2H-MoSe2 (P63/mmc), Mg on Mo's site
functional: r2SCAN+rVV10 with HSE06 band edges
(−/0) thermodynamic transition level above the valence band edge: 0.35 eV
(−/0) thermodynamic transition level below the conduction band edge: 1.05 eV
(2−/−) thermodynamic transition level above the valence band edge: 0.99 eV
(2−/−) thermodynamic transition level below the conduction band edge: 0.41 eV

clean monoclinic HfO$_2$(001) surface, surface O atom (bonded to H and 2 Hf; donating an H bond to O; level with the adsorbate-free surface's top heavy atom) beside reacted acetylacetone (enol) (split into C5H7O2 (on Hf) and H (on O)), surface coverage 0.95 nm⁻²
functional: HSE06 ΔSCF on r2SCAN+rVV10 geometries
remark: its lab check passed, but had no case like this; the surface is metastable, as it has a lower form; other products may be lower
O 1s XPS peak position on a binding-energy scale zeroed at the adsorbate-free surface's vacuum level and calibrated with one measured line: 537.39 eV
O 1s core-level shift with respect to the substrate line: 1.35 eV

reaction 5 Mo((CH3)3CN)2(N(CH3)2)2(g) + 3 SiCl4(g) → Mo5Si3(s) + 10 CH3C(CH2)CH3(g) + 10 CH3NCH2(g) + 4 H2(g) + 5 N2(g) + 12 HCl(g)
functional: ωB97M-V with measured sublimation enthalpies and rev-vdW-DF2's formation energy of the solid
remark: this method missed its lab check
enthalpy of reaction at 298 K: 14.43 eV

amorphous InGaZnO$_4$ cooled from the melt at 270 K/ps, O atom (bonded to 2 In and 2 Zn; 2.84 Å from the defect) at an O vacancy holding two H (charge +2; as one H on metal and a hydroxyl; the missing O was bonded to 1 In, 1 Ga and 2 Zn; nearest metals Ga at 1.8 Å, In at 2.1 Å, Zn at 2.4 Å, Zn at 2.5 Å and In at 3.5 Å)
functional: r²SCAN
remark: not checked against measurements; a learned potential made the glass; without the cell's charged background, about 0.2 eV higher per unit of positive charge; with the core hole its sign may differ
O 1s XPS binding energy shift (initial-state approximation) referenced to the mean of all O sites in the defect-free film: 0.11 eV
defect-induced initial-state shift in the O 1s binding energy of the same atom: 0.49 eV

H-transfer step from adsorbed CH$_2$CHCC to the Mo(111) surface, CH$_2$CHCC* → CHCHCC* + H*
functional: harmonic transition-state theory on RPBE//rev-vdW-DF2
log10 of the forward rate coefficient in s⁻¹ at 200 °C: 6.6
log10 of the forward rate coefficient in s⁻¹ at 300 °C: 7.7
log10 of the forward rate coefficient in s⁻¹ at 400 °C: 8.4
log10 k$_b$ (s⁻¹ per site, unit coverages) at 300 °C: 4.7

reaction Rh(CH3C(O)CHC(CH2)O)(cod)* → Rh(cod)* + CH3C(O)CHC(CH2)O* on Rh(211), cod: 1,5-cyclooctadiene
functional: optB88-vdW//rev-vdW-DF2
remark: this method puts whole depositions too far uphill
Δ$_r$E for separately adsorbed species: -0.49 eV

polar orthorhombic (Pca21) Hf0.5Zr0.5O2 with Ce on 6.25% of the cation sites, stress-free, one quasi-random Hf15Zr15Ce2O64 cell, uniform polarization reversal with the polar and spacer layers swapping roles
functional: GGA-PBEsol
remark: the same calculation in r2SCAN+rVV10 missed its lab check; another path to the same state is lower; real films switch at far lower fields
forward-switching intrinsic E$_c$, from the steepest gradient of the energy–polarization path: 15.5 MV/cm
intrinsic switching field from the maximum slope of the energy path, backward: 15.4 MV/cm

amorphous multicomponent oxide with In, Ga and Zn cations in a mole ratio of 1:1:2, In atom (neighbours O at 2.11, 2.14, 2.16, 2.21, 2.27 and 2.29 Å; nearest metal Zn at 2.85 Å; 3.87 Å from the defect) at interstitial H (charge 0; as H on metal; nearest metals Zn at 1.7 Å, Zn at 2.3 Å, In at 2.7 Å, Ga at 2.7 Å and Zn at 3.0 Å)
functional: r²SCAN
remark: a learned potential made the glass; this method's Ga and In couplings were 30 to 70% too small in two measured radicals; the isotropic part lacks core polarization; this form is never the stable one in HSE06
¹¹⁵In isotropic hyperfine coupling constant: -25.6 MHz
principal ¹¹⁵In hyperfine coupling constant of least magnitude: -24.0 MHz
¹¹⁵In HFCC (intermediate-magnitude principal component): -26.1 MHz
strongest principal hyperfine coupling to the indium-115 nucleus: -26.5 MHz